Relaxed structures from a DFT study of an Al vacancy near the interface of pseudomorphic Al0.5Ga0.5N on GaN(0001)

They can include metastable forms and reference structures, such as a clean host or a free molecule. Learned potentials proposed many of the starting structures, and made any amorphous part.

A periodic cell (Al39Ga120N160, charge +3), relaxed in r2SCAN:
319
Lattice="12.7344 0 0 0 11.0283 0 0 0 25.6158" pbc="T T T"
N 3.174 1.829 0.681
N 6.359 1.832 0.73
N 9.543 1.83 0.688
N 12.733 1.832 0.728
N 1.587 4.585 0.684
N 4.767 4.587 0.731
N 7.95 4.587 0.688
N 11.141 4.589 0.733
N 3.18 7.348 0.734
N 6.358 7.345 0.689
N 9.547 7.346 0.733
N 12.729 7.346 0.687
N 1.588 10.107 0.728
N 4.766 10.105 0.683
N 7.954 10.104 0.735
N 11.137 10.103 0.687
Ga 9.539 3.668 1.35
Ga 1.581 6.422 1.35
Ga 12.725 9.182 1.35
Ga 1.592 0.917 1.365
Ga 4.762 0.91 1.351
Ga 7.957 0.917 1.362
Ga 11.132 0.91 1.35
Ga 0.002 3.673 1.363
Ga 3.172 3.664 1.353
Ga 6.365 3.672 1.362
Ga 4.775 6.429 1.362
Ga 7.947 6.424 1.35
Ga 11.143 6.431 1.361
Ga 3.184 9.19 1.362
Ga 6.354 9.182 1.35
Ga 9.551 9.188 1.361
N 1.591 0.921 3.314
N 4.767 0.919 3.306
N 7.954 0.921 3.311
N 11.139 0.919 3.303
N 0 3.676 3.313
N 3.177 3.672 3.307
N 6.362 3.676 3.313
N 9.545 3.676 3.302
N 1.586 6.43 3.304
N 4.772 6.432 3.312
N 7.953 6.433 3.303
N 11.141 6.435 3.309
N 3.181 9.193 3.313
N 6.359 9.19 3.304
N 9.549 9.192 3.309
N 12.731 9.191 3.303
Ga 3.18 1.839 3.949
Ga 6.36 1.837 3.941
Ga 9.548 1.84 3.938
Ga 12.731 1.838 3.942
Ga 1.59 4.596 3.945
Ga 4.769 4.594 3.942
Ga 7.956 4.597 3.938
Ga 11.138 4.596 3.935
Ga 3.179 7.352 3.935
Ga 6.364 7.353 3.939
Ga 9.547 7.353 3.936
Ga 12.732 7.353 3.939
Ga 1.587 10.111 3.942
Ga 4.772 10.112 3.945
Ga 7.955 10.109 3.935
Ga 11.14 10.11 3.938
N 0.001 1.843 5.904
N 3.182 1.845 5.912
N 6.36 1.842 5.904
N 9.549 1.845 5.894
N 1.594 4.601 5.907
N 4.769 4.6 5.905
N 7.957 4.602 5.894
N 11.14 4.603 5.892
N 3.181 7.36 5.894
N 6.365 7.359 5.897
N 9.549 7.359 5.894
N 12.733 7.36 5.895
N 1.589 10.12 5.904
N 4.773 10.12 5.907
N 7.958 10.114 5.894
N 11.14 10.115 5.894
Ga 1.591 0.927 6.535
Ga 4.771 0.927 6.537
Ga 7.959 0.923 6.517
Ga 11.138 0.923 6.519
Ga 3.181 3.681 6.535
Ga 6.368 3.684 6.518
Ga 9.55 3.684 6.518
Ga 12.728 3.685 6.518
Ga 1.589 6.445 6.521
Ga 4.772 6.444 6.519
Ga 7.959 6.441 6.52
Ga 11.14 6.441 6.521
Ga 3.18 9.196 6.521
Ga 6.369 9.197 6.52
Ga 9.55 9.196 6.521
Ga 12.729 9.197 6.52
N 1.596 0.935 8.521
N 4.767 0.934 8.522
N 7.961 0.928 8.481
N 11.139 0.927 8.479
N 3.182 3.682 8.52
N 6.371 3.691 8.483
N 9.552 3.689 8.479
N 12.728 3.692 8.481
N 7.961 6.446 8.482
N 11.143 6.449 8.486
N 1.589 6.454 8.486
N 4.774 6.452 8.486
N 3.181 9.2 8.488
N 6.37 9.202 8.483
N 9.553 9.203 8.486
N 12.732 9.204 8.482
Ga 3.181 1.851 9.136
Ga 6.381 1.855 9.093
Ga 9.553 1.853 9.1
Ga 12.716 1.858 9.095
Ga 1.576 4.62 9.091
Ga 4.788 4.617 9.092
Ga 7.967 4.611 9.101
Ga 11.136 4.613 9.106
Ga 3.181 7.365 9.111
Ga 6.374 7.364 9.1
Ga 9.551 7.366 9.108
Ga 12.729 7.371 9.109
Ga 1.587 10.109 9.101
Ga 4.777 10.105 9.097
Ga 7.963 10.12 9.105
Ga 11.143 10.122 9.11
N 6.388 1.86 11.065
N 9.554 1.861 11.062
N 12.706 1.867 11.059
N 1.574 4.636 11.057
N 4.794 4.63 11.065
N 7.966 4.613 11.067
N 11.137 4.619 11.071
N 3.181 7.374 11.088
N 6.38 7.368 11.067
N 9.551 7.37 11.076
N 12.731 7.383 11.081
N 1.587 10.108 11.073
N 4.781 10.099 11.071
N 7.963 10.125 11.075
N 11.152 10.127 11.078
N 3.184 1.859 11.245
Ga 1.5 0.899 11.646
Ga 4.853 0.889 11.637
Ga 3.179 3.791 11.631
Ga 7.983 0.934 11.685
Ga 11.126 0.935 11.709
Ga 6.383 3.7 11.68
Ga 9.554 3.694 11.701
Ga 12.721 3.702 11.69
Ga 7.968 6.446 11.698
Ga 1.578 6.469 11.702
Ga 4.788 6.471 11.685
Ga 11.142 6.454 11.697
Ga 3.177 9.209 11.706
Ga 6.387 9.193 11.697
Ga 9.56 9.206 11.693
Ga 12.729 9.208 11.723
N 1.59 0.968 13.64
N 7.991 0.955 13.648
Al 3.183 1.867 13.569
N 0.033 3.728 13.636
N 4.762 0.907 13.67
N 11.105 0.918 13.667
N 3.155 3.711 13.661
N 6.399 3.711 13.65
N 9.525 3.68 13.676
N 1.561 6.445 13.683
N 7.935 6.43 13.675
N 4.808 6.477 13.654
N 11.184 6.487 13.66
N 0.006 9.226 13.729
N 3.202 9.246 13.693
N 6.342 9.187 13.676
N 9.594 9.228 13.657
Ga 6.382 1.859 14.228
Al 9.558 1.86 14.247
Al 1.573 4.621 14.222
Ga 4.789 4.62 14.225
Al 7.97 4.613 14.245
Ga 3.181 7.37 14.249
Al 6.382 7.365 14.236
Al 4.787 10.116 14.233
Ga 7.973 10.126 14.248
Ga 12.714 1.882 14.32
Ga 11.147 4.624 14.262
Al 0.004 7.392 14.255
Ga 9.556 7.374 14.26
Al 11.147 10.144 14.257
Ga 1.611 10.201 14.295
N 9.487 1.839 16.144
N 1.532 4.612 16.135
N 7.915 4.579 16.148
N 6.349 7.327 16.141
N 4.767 10.061 16.146
N 6.39 1.86 16.207
N 12.616 1.96 16.189
N 4.806 4.617 16.206
N 11.157 4.672 16.227
N 3.214 7.369 16.226
N 9.574 7.394 16.228
N 12.707 7.394 16.164
N 7.992 10.138 16.221
N 11.11 10.114 16.164
N 1.684 10.245 16.406
Al 8.002 0.923 16.784
Ga 11.149 0.96 16.759
Al 6.382 3.683 16.794
Ga 9.551 3.684 16.779
Al 12.695 3.672 16.764
Ga 7.972 6.422 16.795
Ga 1.551 6.488 16.806
Al 4.809 6.463 16.785
Al 11.132 6.467 16.789
Al 3.274 9.135 16.839
Ga 6.429 9.139 16.802
Al 9.557 9.206 16.794
Ga 5.058 0.727 16.885
Ga 3.146 4.026 16.866
Ga 12.666 9.219 16.855
N 2.053 0.445 17.017
N 1.926 0.58 18.281
N 4.781 0.864 18.743
N 7.977 0.922 18.677
N 11.076 0.88 18.747
N 3.134 3.622 18.709
N 9.512 3.646 18.749
N 0.021 3.7 18.677
N 6.401 3.677 18.68
N 4.817 6.415 18.675
N 11.164 6.454 18.685
N 3.257 9.133 18.707
N 9.578 9.208 18.688
N 1.554 6.389 18.758
N 7.927 6.403 18.753
N 6.341 9.147 18.752
N 12.669 9.132 18.785
Al 3.24 1.816 19.25
Al 9.5 1.829 19.331
Al 7.957 4.588 19.334
Ga 11.1 4.63 19.338
Al 6.371 7.324 19.342
Ga 9.545 7.357 19.343
Ga 1.593 9.928 19.349
Ga 7.967 10.098 19.349
Ga 6.41 1.848 19.365
Ga 12.456 1.981 19.392
Al 1.555 4.578 19.352
Ga 4.82 4.584 19.355
Ga 3.205 7.287 19.361
Al 12.708 7.309 19.355
Al 4.788 10.045 19.37
Al 11.114 10.09 19.357
N 3.116 1.78 21.119
N 9.502 1.803 21.216
N 1.552 4.554 21.217
N 7.912 4.558 21.217
N 6.321 7.311 21.222
N 12.694 7.31 21.231
N 4.737 10.068 21.229
N 11.096 10.073 21.232
N 0.022 1.84 21.258
N 6.384 1.841 21.295
N 4.792 4.586 21.285
N 11.165 4.599 21.287
N 3.21 7.345 21.298
N 9.573 7.356 21.293
N 1.618 10.108 21.26
N 7.981 10.113 21.295
Al 1.589 0.897 21.849
Ga 4.752 0.893 21.866
Al 7.954 0.903 21.886
Ga 11.099 0.883 21.893
Ga 3.161 3.64 21.862
Al 6.369 3.665 21.885
Ga 9.528 3.658 21.881
Al 12.732 3.684 21.886
Ga 1.577 6.412 21.891
Al 4.776 6.416 21.887
Ga 7.943 6.411 21.881
Al 11.134 6.423 21.885
Al 3.189 9.169 21.882
Ga 6.359 9.161 21.889
Al 9.542 9.174 21.886
Ga 12.706 9.163 21.885
N 1.62 0.929 23.729
N 4.724 0.89 23.806
N 7.986 0.929 23.765
N 11.102 0.891 23.824
N 3.14 3.633 23.803
N 9.508 3.646 23.824
N 0.029 3.682 23.757
N 6.395 3.685 23.762
N 1.552 6.397 23.828
N 4.804 6.437 23.765
N 7.917 6.402 23.825
N 11.172 6.442 23.765
N 3.209 9.198 23.758
N 6.324 9.158 23.828
N 9.579 9.2 23.766
N 12.696 9.16 23.822
Ga 0.001 1.829 24.407
Al 3.169 1.821 24.41
Ga 6.362 1.83 24.406
Al 9.537 1.829 24.418
Al 1.584 4.577 24.412
Ga 4.772 4.582 24.407
Al 7.948 4.584 24.416
Ga 11.138 4.588 24.41
Ga 3.183 7.342 24.412
Al 6.357 7.337 24.417
Ga 9.548 7.344 24.41
Al 12.725 7.337 24.416
Ga 1.591 10.103 24.405
Al 4.763 10.096 24.41
Ga 7.957 10.101 24.413
Al 11.131 10.094 24.416

A periodic cell (Al39Ga120N160, charge +3), relaxed in r2SCAN:
319
Lattice="12.7344 0 0 0 11.0283 0 0 0 25.6158" pbc="T T T"
N 0.011 1.84 0.725
N 3.186 1.837 0.679
N 6.375 1.84 0.731
N 9.56 1.837 0.683
N 1.595 4.594 0.68
N 4.782 4.597 0.732
N 7.966 4.595 0.69
N 11.154 4.596 0.728
N 0.005 7.355 0.687
N 3.191 7.356 0.734
N 6.372 7.353 0.689
N 9.56 7.355 0.734
N 1.599 10.115 0.726
N 4.779 10.111 0.684
N 7.968 10.112 0.734
N 11.149 10.113 0.682
Ga 4.775 0.918 1.349
Ga 3.183 3.673 1.349
Ga 1.592 6.43 1.35
Ga 1.604 0.925 1.364
Ga 7.972 0.924 1.362
Ga 11.145 0.918 1.351
Ga 0.013 3.68 1.362
Ga 6.379 3.681 1.362
Ga 9.553 3.674 1.35
Ga 4.787 6.438 1.363
Ga 7.96 6.432 1.352
Ga 11.154 6.437 1.362
Ga 0 9.191 1.35
Ga 3.195 9.197 1.362
Ga 6.367 9.189 1.35
Ga 9.564 9.196 1.362
N 1.594 0.921 3.311
N 4.773 0.919 3.302
N 7.962 0.921 3.31
N 11.143 0.919 3.304
N 0.003 3.675 3.31
N 3.181 3.674 3.302
N 6.369 3.677 3.31
N 9.551 3.674 3.304
N 1.591 6.43 3.302
N 4.777 6.434 3.311
N 7.958 6.432 3.304
N 11.146 6.432 3.31
N -0.001 9.19 3.303
N 3.185 9.192 3.309
N 6.365 9.19 3.302
N 9.555 9.192 3.311
Ga 0 1.838 3.942
Ga 3.185 1.839 3.943
Ga 6.366 1.838 3.937
Ga 9.552 1.838 3.943
Ga 1.593 4.594 3.943
Ga 4.775 4.594 3.938
Ga 7.96 4.595 3.941
Ga 11.143 4.593 3.939
Ga 0.002 7.352 3.939
Ga 3.183 7.351 3.937
Ga 6.368 7.353 3.941
Ga 9.55 7.351 3.937
Ga 1.592 10.109 3.94
Ga 4.777 10.11 3.94
Ga 7.958 10.109 3.937
Ga 11.144 10.11 3.942
N 3.178 1.836 5.902
N 6.361 1.836 5.896
N 9.546 1.835 5.903
N 12.729 1.836 5.904
N 1.587 4.592 5.902
N 4.77 4.592 5.896
N 7.953 4.593 5.899
N 11.139 4.591 5.9
N 3.179 7.35 5.896
N 9.545 7.35 5.895
N 12.73 7.35 5.896
N 6.362 7.351 5.898
N 1.587 10.109 5.899
N 4.771 10.109 5.896
N 7.952 10.108 5.895
N 11.137 10.109 5.901
Ga 1.586 0.917 6.527
Ga 4.771 0.917 6.523
Ga 7.949 0.916 6.522
Ga 11.137 0.918 6.527
Ga 3.18 3.675 6.524
Ga 6.36 3.673 6.524
Ga 9.544 3.675 6.521
Ga 12.73 3.674 6.528
Ga 1.588 6.432 6.521
Ga 4.77 6.43 6.523
Ga 7.952 6.432 6.521
Ga 11.136 6.432 6.519
Ga 3.181 9.188 6.521
Ga 6.36 9.188 6.523
Ga 9.542 9.187 6.519
Ga 12.73 9.187 6.519
N 1.58 0.916 8.502
N 4.763 0.916 8.486
N 7.941 0.916 8.489
N 11.132 0.917 8.501
N 3.175 3.672 8.489
N 6.354 3.67 8.492
N 9.538 3.674 8.486
N 12.726 3.671 8.505
N 1.584 6.429 8.485
N 4.766 6.427 8.489
N 7.946 6.43 8.483
N 11.131 6.43 8.485
N 3.177 9.186 8.486
N 6.353 9.188 8.486
N 9.535 9.186 8.484
N 12.724 9.183 8.481
Ga 3.18 1.837 9.103
Ga 6.349 1.833 9.114
Ga 9.529 1.838 9.095
Ga 12.723 1.832 9.111
Ga 1.591 4.597 9.104
Ga 4.764 4.591 9.113
Ga 7.944 4.594 9.102
Ga 11.125 4.595 9.098
Ga 3.176 7.348 9.106
Ga 9.535 7.347 9.102
Ga 12.726 7.346 9.101
Ga 6.356 7.351 9.104
Ga 1.582 10.095 9.098
Ga 4.766 10.11 9.111
Ga 7.943 10.104 9.106
Ga 11.13 10.095 9.092
N 3.174 1.837 11.078
N 6.336 1.831 11.091
N 9.519 1.838 11.071
N 12.716 1.829 11.134
N 1.592 4.596 11.084
N 4.754 4.585 11.088
N 7.942 4.591 11.07
N 11.119 4.593 11.077
N 3.172 7.346 11.073
N 9.53 7.343 11.072
N 12.723 7.344 11.066
N 6.353 7.352 11.071
N 1.577 10.087 11.067
N 4.761 10.117 11.08
N 7.937 10.104 11.077
N 11.124 10.091 11.063
Ga 11.083 0.888 11.634
Ga 12.723 3.711 11.642
Ga 1.613 0.88 11.65
Ga 4.75 0.916 11.725
Ga 7.926 0.91 11.69
Ga 3.173 3.664 11.716
Ga 6.353 3.672 11.691
Ga 9.524 3.675 11.691
Ga 1.582 6.442 11.699
Ga 4.764 6.43 11.689
Ga 7.937 6.428 11.694
Ga 11.126 6.44 11.681
Ga 3.178 9.181 11.694
Ga 6.345 9.185 11.701
Ga 9.524 9.178 11.681
Ga 12.719 9.176 11.696
N 11.156 6.443 13.648
N 3.206 9.206 13.643
N 9.555 9.203 13.647
N 1.6 0.903 13.661
N 4.682 0.915 13.736
N 7.957 0.935 13.661
N 11.074 0.887 13.682
N 3.132 3.634 13.721
N 0.018 3.695 13.68
N 6.383 3.687 13.658
N 9.504 3.653 13.677
N 1.55 6.416 13.679
N 4.795 6.443 13.653
N 7.91 6.408 13.672
N 6.313 9.175 13.681
N 12.673 9.159 13.661
Ga 12.712 1.814 13.833
Al 9.51 1.842 14.224
Al 1.596 4.611 14.24
Ga 4.772 4.596 14.25
Al 7.939 4.595 14.244
Ga 11.108 4.601 14.236
Ga 9.527 7.345 14.238
Al 12.718 7.347 14.243
Al 6.354 7.352 14.241
Al 11.125 10.075 14.22
Al 3.104 1.823 14.29
Ga 6.331 1.84 14.261
Ga 3.183 7.359 14.255
Ga 1.572 10.064 14.32
Al 4.75 10.105 14.257
Ga 7.934 10.103 14.254
N 9.484 1.826 16.137
N 1.589 4.628 16.148
N 7.923 4.564 16.15
N 6.341 7.337 16.144
N 12.666 7.298 16.149
N 11.084 10.043 16.131
N 6.345 1.856 16.235
N 4.822 4.613 16.223
N 11.146 4.614 16.213
N 3.253 7.352 16.225
N 9.55 7.355 16.21
N 1.614 9.938 16.191
N 4.732 10.097 16.163
N 7.977 10.129 16.227
N 3.013 1.821 16.327
Al 7.893 0.912 16.787
Al 6.374 3.676 16.8
Ga 9.522 3.68 16.809
Ga 3.205 3.812 16.848
Al 4.806 6.447 16.787
Ga 7.934 6.419 16.795
Ga 1.607 6.53 16.784
Al 11.104 6.471 16.783
Al 9.505 9.143 16.784
Ga 0.022 9.18 16.764
Al 3.169 9.19 16.764
Ga 6.35 9.179 16.797
Ga 10.802 0.703 16.866
Ga 4.772 0.871 16.853
Al 0.023 4.074 16.884
N 1.792 1.548 16.994
N 1.804 1.383 18.26
N 8.027 0.944 18.673
N 11.145 0.905 18.711
N 0.046 3.746 18.676
N 6.426 3.702 18.69
N 1.57 6.437 18.749
N 4.844 6.473 18.682
N 11.168 6.451 18.675
N 3.25 9.215 18.68
N 9.598 9.219 18.674
N 12.693 9.156 18.744
N 4.806 0.902 18.782
N 3.203 3.74 18.772
N 9.53 3.661 18.755
N 7.937 6.42 18.754
N 6.35 9.181 18.756
Ga 0.001 1.897 19.253
Al 3.353 1.938 19.328
Al 9.542 1.86 19.349
Al 7.965 4.607 19.343
Ga 3.235 7.329 19.344
Al 12.713 7.317 19.335
Al 6.388 7.367 19.343
Ga 9.553 7.364 19.346
Ga 7.976 10.117 19.341
Al 11.147 10.081 19.348
Ga 6.433 1.859 19.358
Al 1.629 4.636 19.365
Ga 4.851 4.647 19.363
Ga 11.117 4.626 19.365
Ga 1.613 9.807 19.388
Al 4.803 10.109 19.356
N 3.162 1.825 21.174
N 9.541 1.82 21.215
N 0.072 1.853 21.19
N 1.573 4.587 21.224
N 7.943 4.579 21.223
N 6.348 7.338 21.225
N 12.709 7.336 21.215
N 4.758 10.093 21.229
N 11.119 10.097 21.214
N 6.423 1.864 21.298
N 4.829 4.622 21.302
N 11.189 4.615 21.292
N 3.23 7.376 21.289
N 9.596 7.376 21.29
N 1.638 10.133 21.255
N 8.006 10.134 21.288
Al 1.622 0.933 21.845
Ga 4.792 0.915 21.877
Al 7.984 0.922 21.885
Ga 11.156 0.918 21.863
Al 0.025 3.685 21.86
Ga 3.194 3.685 21.88
Al 6.395 3.686 21.889
Ga 9.551 3.676 21.888
Ga 1.595 6.441 21.888
Al 4.802 6.445 21.889
Ga 7.963 6.433 21.885
Al 11.156 6.442 21.885
Al 3.227 9.192 21.888
Ga 6.38 9.187 21.886
Al 9.561 9.197 21.881
Ga 12.714 9.181 21.89
N 1.64 0.943 23.725
N 0.049 3.689 23.74
N 4.751 0.905 23.816
N 8.011 0.943 23.763
N 11.13 0.906 23.803
N 3.161 3.657 23.816
N 6.417 3.701 23.768
N 9.529 3.659 23.825
N 1.567 6.417 23.825
N 7.937 6.417 23.827
N 4.821 6.46 23.767
N 11.191 6.456 23.763
N 3.227 9.216 23.759
N 6.345 9.175 23.827
N 9.6 9.216 23.76
N 12.713 9.175 23.819
Ga 0.022 1.842 24.404
Al 3.191 1.838 24.407
Ga 6.387 1.846 24.409
Al 9.562 1.839 24.412
Al 1.598 4.593 24.407
Ga 4.794 4.602 24.41
Al 7.968 4.598 24.419
Ga 11.162 4.598 24.405
Al 0.007 7.351 24.418
Ga 3.199 7.357 24.413
Al 6.376 7.354 24.418
Ga 9.567 7.359 24.411
Ga 1.609 10.12 24.406
Al 4.785 10.113 24.413
Ga 7.977 10.116 24.412
Al 11.149 10.113 24.411

A periodic cell (Al39Ga120N160, charge +4, net moment 1 μB), relaxed in r2SCAN:
319
Lattice="12.7344 0 0 0 11.0283 0 0 0 25.6158" pbc="T T T"
N 0 1.831 0.728
N 3.174 1.829 0.681
N 6.36 1.831 0.729
N 9.544 1.83 0.688
N 1.588 4.585 0.684
N 4.768 4.587 0.73
N 7.951 4.587 0.688
N 11.141 4.589 0.732
N 3.18 7.348 0.734
N 6.359 7.344 0.689
N 9.547 7.346 0.733
N 12.73 7.346 0.687
N 1.589 10.107 0.727
N 4.767 10.104 0.682
N 7.954 10.104 0.735
N 11.138 10.102 0.687
Ga 4.764 0.91 1.347
Ga 11.134 0.91 1.346
Ga 3.174 3.664 1.349
Ga 9.541 3.667 1.346
Ga 1.583 6.422 1.346
Ga 7.949 6.424 1.346
Ga 6.356 9.181 1.346
Ga 12.727 9.182 1.346
Ga 1.594 0.916 1.362
Ga 7.958 0.917 1.358
Ga 0.004 3.673 1.359
Ga 6.367 3.672 1.358
Ga 4.777 6.428 1.358
Ga 11.145 6.431 1.357
Ga 3.185 9.19 1.358
Ga 9.553 9.187 1.357
N 1.59 0.921 3.312
N 4.766 0.919 3.304
N 7.954 0.922 3.309
N 11.138 0.919 3.301
N -0.001 3.677 3.31
N 3.177 3.672 3.305
N 6.362 3.676 3.311
N 9.544 3.676 3.3
N 1.586 6.43 3.301
N 4.772 6.432 3.309
N 7.952 6.433 3.301
N 11.14 6.435 3.306
N 3.18 9.194 3.31
N 6.358 9.19 3.302
N 9.548 9.192 3.307
N 12.73 9.191 3.301
Ga 3.178 1.839 3.95
Ga 6.357 1.837 3.942
Ga 9.545 1.84 3.939
Ga 12.728 1.838 3.943
Ga 1.588 4.596 3.946
Ga 4.766 4.594 3.943
Ga 7.953 4.597 3.939
Ga 11.135 4.597 3.936
Ga 3.176 7.353 3.936
Ga 6.361 7.354 3.94
Ga 9.543 7.353 3.937
Ga 12.729 7.354 3.94
Ga 1.584 10.112 3.943
Ga 4.769 10.113 3.946
Ga 7.951 10.109 3.936
Ga 11.137 10.111 3.94
N 0.001 1.843 5.901
N 3.182 1.845 5.91
N 6.36 1.841 5.902
N 9.549 1.845 5.892
N 1.593 4.602 5.905
N 4.769 4.6 5.903
N 7.957 4.602 5.892
N 11.14 4.603 5.89
N 3.18 7.36 5.892
N 6.365 7.359 5.894
N 9.549 7.359 5.892
N 12.733 7.36 5.893
N 1.589 10.12 5.902
N 4.773 10.12 5.905
N 7.958 10.114 5.891
N 11.14 10.115 5.892
Ga 1.593 0.927 6.54
Ga 4.772 0.927 6.541
Ga 7.961 0.923 6.521
Ga 11.14 0.923 6.523
Ga 3.183 3.68 6.54
Ga 6.369 3.684 6.522
Ga 9.551 3.683 6.522
Ga 12.73 3.685 6.522
Ga 1.591 6.445 6.525
Ga 4.774 6.443 6.524
Ga 7.961 6.44 6.524
Ga 11.142 6.441 6.525
Ga 3.182 9.196 6.525
Ga 6.37 9.196 6.524
Ga 9.551 9.196 6.525
Ga 12.731 9.197 6.524
N 1.596 0.935 8.519
N 4.767 0.933 8.52
N 7.961 0.928 8.48
N 11.139 0.927 8.478
N 3.182 3.682 8.518
N 6.371 3.69 8.482
N 9.551 3.689 8.478
N 12.728 3.692 8.48
N 7.961 6.446 8.48
N 11.143 6.449 8.484
N 1.589 6.454 8.484
N 4.774 6.451 8.485
N 3.182 9.2 8.486
N 6.37 9.202 8.482
N 9.553 9.203 8.485
N 12.732 9.204 8.481
Ga 3.181 1.851 9.141
Ga 6.38 1.855 9.097
Ga 9.552 1.853 9.103
Ga 12.716 1.858 9.099
Ga 1.577 4.62 9.095
Ga 4.787 4.617 9.097
Ga 7.966 4.611 9.105
Ga 11.135 4.613 9.109
Ga 3.18 7.365 9.115
Ga 6.374 7.364 9.104
Ga 9.55 7.366 9.112
Ga 12.729 7.371 9.113
Ga 1.587 10.109 9.104
Ga 4.777 10.105 9.101
Ga 7.962 10.12 9.109
Ga 11.143 10.121 9.113
N 6.387 1.86 11.065
N 9.554 1.861 11.062
N 12.707 1.866 11.06
N 1.574 4.636 11.057
N 4.794 4.629 11.065
N 7.966 4.613 11.066
N 11.136 4.619 11.071
N 3.181 7.374 11.087
N 6.38 7.367 11.067
N 9.551 7.369 11.075
N 12.731 7.382 11.08
N 1.587 10.108 11.074
N 4.781 10.099 11.071
N 7.963 10.124 11.074
N 11.152 10.127 11.077
N 3.185 1.859 11.237
Ga 1.504 0.9 11.646
Ga 4.851 0.889 11.64
Ga 3.18 3.788 11.634
Ga 7.982 0.933 11.687
Ga 11.125 0.934 11.707
Ga 6.383 3.7 11.683
Ga 9.553 3.694 11.703
Ga 12.721 3.703 11.689
Ga 7.968 6.446 11.701
Ga 1.579 6.468 11.704
Ga 4.788 6.471 11.687
Ga 11.142 6.454 11.699
Ga 3.178 9.208 11.707
Ga 6.387 9.193 11.7
Ga 9.559 9.205 11.695
Ga 12.729 9.208 11.725
N 1.591 0.968 13.642
N 7.991 0.954 13.649
Al 3.185 1.868 13.582
N 0.032 3.728 13.636
N 4.762 0.907 13.67
N 11.106 0.917 13.667
N 3.155 3.71 13.662
N 6.399 3.71 13.651
N 9.525 3.68 13.676
N 1.561 6.445 13.683
N 7.935 6.429 13.675
N 4.808 6.476 13.654
N 11.184 6.487 13.66
N 0.006 9.225 13.729
N 3.203 9.245 13.693
N 6.343 9.187 13.676
N 9.594 9.228 13.657
Ga 6.383 1.859 14.23
Al 9.557 1.86 14.246
Al 1.574 4.622 14.223
Ga 4.791 4.62 14.226
Al 7.97 4.613 14.247
Ga 3.182 7.369 14.25
Al 6.383 7.365 14.237
Al 4.788 10.115 14.234
Ga 7.973 10.126 14.25
Ga 12.714 1.88 14.299
Ga 11.145 4.625 14.261
Al 0.005 7.39 14.256
Ga 9.556 7.373 14.262
Al 11.146 10.142 14.257
Ga 1.613 10.197 14.293
N 9.489 1.839 16.145
N 1.534 4.611 16.136
N 7.916 4.578 16.149
N 6.35 7.326 16.142
N 4.768 10.061 16.146
N 6.391 1.86 16.207
N 12.583 1.977 16.174
N 4.808 4.618 16.206
N 11.156 4.671 16.226
N 3.215 7.367 16.226
N 9.574 7.392 16.228
N 12.707 7.393 16.165
N 7.993 10.137 16.222
N 11.111 10.113 16.165
N 1.683 10.245 16.403
Al 8.001 0.922 16.786
Ga 11.133 0.949 16.767
Al 6.383 3.683 16.796
Ga 9.549 3.686 16.782
Al 12.696 3.691 16.771
Ga 7.972 6.421 16.797
Ga 1.552 6.49 16.808
Al 4.811 6.463 16.787
Al 11.132 6.468 16.791
Al 3.277 9.133 16.84
Ga 6.43 9.138 16.803
Al 9.555 9.203 16.796
Ga 5.061 0.726 16.887
Ga 3.149 4.029 16.87
Ga 12.665 9.214 16.857
N 2.058 0.437 17.013
N 1.927 0.58 18.272
N 4.781 0.865 18.744
N 7.977 0.921 18.677
N 11.077 0.88 18.748
N 3.134 3.624 18.711
N 0.022 3.7 18.678
N 6.401 3.677 18.681
N 4.817 6.416 18.676
N 11.165 6.454 18.686
N 3.256 9.134 18.707
N 9.579 9.208 18.689
N 9.512 3.645 18.75
N 1.555 6.389 18.759
N 7.927 6.403 18.754
N 6.341 9.148 18.753
N 12.669 9.132 18.786
Al 3.243 1.819 19.251
Al 9.497 1.83 19.334
Al 7.957 4.589 19.335
Ga 11.099 4.631 19.34
Al 6.372 7.325 19.343
Ga 9.544 7.357 19.344
Ga 1.593 9.927 19.349
Ga 7.967 10.098 19.349
Ga 6.41 1.848 19.366
Ga 12.451 1.985 19.398
Al 1.557 4.58 19.355
Ga 4.821 4.586 19.356
Ga 3.206 7.287 19.361
Al 12.708 7.309 19.357
Al 4.789 10.046 19.37
Al 11.114 10.089 19.359
N 3.116 1.78 21.12
N 9.502 1.803 21.218
N 1.552 4.555 21.219
N 7.913 4.558 21.219
N 6.321 7.312 21.223
N 12.695 7.311 21.233
N 4.737 10.069 21.23
N 11.096 10.073 21.234
N 0.021 1.84 21.261
N 6.384 1.841 21.296
N 4.792 4.586 21.287
N 11.166 4.599 21.288
N 3.21 7.345 21.299
N 9.574 7.357 21.295
N 1.618 10.109 21.26
N 7.981 10.113 21.296
Al 1.589 0.898 21.848
Ga 4.752 0.893 21.864
Al 7.953 0.903 21.885
Ga 11.098 0.882 21.893
Ga 3.161 3.641 21.86
Al 6.369 3.665 21.883
Ga 9.528 3.658 21.88
Al 12.732 3.685 21.887
Ga 1.577 6.413 21.889
Al 4.776 6.417 21.886
Ga 7.944 6.412 21.879
Al 11.134 6.424 21.884
Al 3.189 9.169 21.88
Ga 6.36 9.162 21.887
Al 9.541 9.174 21.884
Ga 12.707 9.163 21.883
N 1.62 0.929 23.73
N 4.724 0.89 23.806
N 7.986 0.929 23.766
N 11.102 0.891 23.826
N 3.14 3.633 23.804
N 9.509 3.646 23.825
N 0.029 3.682 23.759
N 6.394 3.685 23.763
N 1.552 6.397 23.829
N 4.804 6.437 23.766
N 7.917 6.402 23.826
N 11.172 6.442 23.766
N 3.209 9.198 23.758
N 6.324 9.158 23.829
N 9.579 9.2 23.767
N 12.696 9.16 23.823
Ga 0.001 1.829 24.402
Al 3.169 1.822 24.405
Ga 6.361 1.83 24.4
Al 9.537 1.829 24.413
Al 1.584 4.578 24.408
Ga 4.772 4.582 24.401
Al 7.948 4.584 24.411
Ga 11.138 4.588 24.405
Ga 3.183 7.342 24.406
Al 6.357 7.337 24.413
Ga 9.547 7.344 24.404
Al 12.725 7.337 24.411
Ga 1.591 10.103 24.4
Al 4.763 10.097 24.405
Ga 7.957 10.101 24.407
Al 11.132 10.094 24.412
